## cubic Cs₂InBiI₆ [Fm-3m], ε_biax = -1.5% in the (111) plane
GW (G₀W₀@r2SCAN) results
calculated band-gap energy: 1.05 eV

## cubic MnFeRhGe [F-43m]
r2SCAN results
frequency of the lowest Γ-point optical mode (negative values denote imaginary frequencies): 202.4 cm-1

## Sb4SSeTe4 [Cm]
r2SCAN+D3(BJ) results
V/N: 30.2 A^3/atom

## cubic AgRu₇ [Fm-3m]
MACE-MPA-0 (machine-learned potential) results
frequency of the lowest Γ-point optical mode (negative values denote imaginary frequencies): -32.46 cm-1

## B2 IrAl [Pm-3m], ε_biax = +1.5% in the (111) plane
SCAN+rVV10 results
V/N: 13.2 A^3/atom

## TiCo4Ge3 [I4/mmm]
PET-OMat-S (machine-learned potential) results
remark: without LO-TO splitting
highest-frequency Γ mode without LO–TO splitting: 270 cm-1

## orthorhombic Nb₂Ni₅Pd₅ [Pmmm]
PET-OMat-S (machine-learned potential) results
V/N: 13.8 A^3/atom

## tetragonal RbCdCl₂Br [P4/mmm], keeping the CsCdCl₂Br lattice
PBEsol results
C33: 56.49 GPa
C44: 9.49 GPa
ν_H: 0.310
v_L (polycrystal): 3.518 km s⁻¹
v_t (polycrystal): 1.846 km s⁻¹
Debye temperature derived from elastic moduli: 198.2 K